Simulation summary

| Compound | Space group | Method | Result |
|---|---|---|---|
| CsCu2VTe4 | Pma2 | r²SCAN | rigidity modulus 10 GPa; Young's modulus of elasticity 25 GPa |
| MgTi2N3 | C2/m | r²SCAN | rigidity modulus 193 GPa |
| KMg3Pd(AsO4)3 | C2/c | r²SCAN | rigidity modulus 53 GPa; Young's modulus of elasticity 137 GPa |
| Hf4WC5 | P63/mmc | r²SCAN | rigidity modulus 206 GPa; Young's modulus of elasticity 494 GPa |
| Lu2Hf3N6 | C2/m | GGA-PBEsol | rigidity modulus 138 GPa; Young's modulus of elasticity 334 GPa |
| Zn4Al2SbAsSe4 | C2 | r²SCAN | rigidity modulus 31 GPa; Young's modulus of elasticity 81 GPa |
| Nb3S4 | P63/m | r²SCAN | rigidity modulus 53 GPa; Young's modulus of elasticity 134 GPa |
| Rb2ZnTe2 | P42/mcm | r²SCAN+rVV10 | rigidity modulus 8 GPa; Young's modulus of elasticity 21 GPa |
| Mg2RhAgSb2 | I-42d | r²SCAN+rVV10 | rigidity modulus 30 GPa; Young's modulus of elasticity 80 GPa |
| Ca2Y2HfSi3O13 | P-1 | r²SCAN+rVV10 | rigidity modulus 68 GPa; Young's modulus of elasticity 175 GPa |
| zircon-type YAsO4 | - | r²SCAN | rigidity modulus 60 GPa; Young's modulus of elasticity 157 GPa |
| LaC6 | P63/mmc | GGA-PBEsol | rigidity modulus 119 GPa; Young's modulus of elasticity 297 GPa |